DFT-r2SCAN gives ordered Ta0.5Nb2.5Rh in P-4m2, #115 a calculated Eg (with SOC) of 0.00 eV.

DFT-r2SCAN predicts that Ni8La3Sr in R3m, #160 has an interband part of Im ε(ω) at a photon energy of 3 eV of 19 and an interband part of Im ε(ω) at a photon energy of 5 eV of 8.5.

DFT-r2SCAN predicts that NpGd2N4 in Pbam, #55 has an electron DOS effective mass of 2.8 m_0, an effective density of states in the conduction band at 300 K of 1.2e+20 per cm³, a ΔE to next CB (same spin) of 0.00 eV, an effective mass (holes) of 7.6 m_0, a valence-band density-of-states effective mass of 8.4 m_0 and a VB effective density of states at 300 K of 6.1e+20 per cm³.

DFT-r2SCAN gives ZnYCa2 in P4mm, #99 an unscreened Drude plasma frequency ħω_p of 2.32 eV, a lowest plasmon excitation energy of 10.71 eV, a quasi-static Q_LSPR (−ε1/ε2) at 633 nm of 0.96, a solar absorptivity of the opaque material of 38 %, a visible light transmittance of a 10 nm film of 45 % and a spectral extent of optical hyperbolicity of 0.00 eV.

r2SCAN+U gives NpSrK2F8 in Pmmm, #47 a minimum Np–F interatomic distance of 2.21 angstrom, a minimum Sr–F interatomic distance of 2.45 angstrom and a minimum K–F interatomic distance of 2.58 angstrom.

r2SCAN+rVV10 predicts that Rb4HI3 in P2/c has a calculated lowest direct bandgap of 3.87 eV and a calculated Eg (with SOC) of 3.87 eV.

DFT-r2SCAN predicts that Li3TbHo2Se6 in C2/m has an electron DOS effective mass of 1.2 m_0, an effective density of states in the conduction band at 300 K of 3.1e+19 per cm³, an energy of the next conduction band above the lowest one of 0.57 eV, an effective mass (holes) of 0.77 m_0, a valence-band density-of-states effective mass of 2.1 m_0 and a VB effective density of states at 300 K of 7.9e+19 per cm³.

DFT-r2SCAN gives HfMgSc2As4 in P2/m, #10 a density of states at the Fermi level with spin-orbit coupling of 0.12 per eV per atom.

r2SCAN+rVV10 predicts that Ga2Ba6NF in Fm-3m, #225 has a L* of 68, an a* of 0.00, a yellowness (b*) of 4 and a chroma in the CIE L*a*b* colour space of 4.

DFT-r2SCAN predicts that InScZnS3 in Cmcm, #63 has a rigidity modulus of 15.5 GPa, a Young's modulus E of 40.7 GPa, a transverse contraction ratio of 0.31, a crystallographic density Dx of 3.99 g/cm^3, a bulk modulus B of 33.8 GPa and a universal elastic anisotropy (AU) of 8.9.

GW (G0W0 from r2SCAN) predicts that lead sesquioxide in P21/c, #14 has a calculated band gap of 2.21 eV.

DFT-r2SCAN gives IrYSrO6 in P-31c, #163 a volume of 15.1 Å3/atom.

DFT-r2SCAN predicts that SnCd3S2F6 in C2/m, #12 has an energy above hull (E_hull) of 53 meV atom⁻¹, a crystal binding energy relative to isolated atoms of 3.45 eV per atom, a crystallographic density Dx of 5.13 g/cm^3 and a spin-orbit-corrected formation energy per atom of -1.978 eV per atom.

DFT-r2SCAN gives CrTlO4Br in C2/m, #12 an electron DOS effective mass of 2.7 m_0, an effective density of states in the conduction band at 300 K of 1.1e+20 per cm³, an energy of the next conduction band above the lowest one of 0.70 eV, an effective mass (holes) of 2.9 m_0, a valence-band density-of-states effective mass of 5.2 m_0 and a VB effective density of states at 300 K of 3e+20 per cm³.

DFT-r2SCAN gives Zn3Au2Ba in C2/m, #12 an average QTAIM atomic volume of Ba of 28.2 Å^3, an average QTAIM atomic volume of Au of 27.9 Å^3 and an average QTAIM atomic volume of Zn of 15.5 Å^3.

DFT-r2SCAN gives Hf2ScYAs4 in P2/m, #10 a reflectivity at 450 nm of 39 %, a reflectivity at 550 nm of 35 %, a reflectivity at 633 nm of 33 % and a reflectivity at 650 nm of 32 %.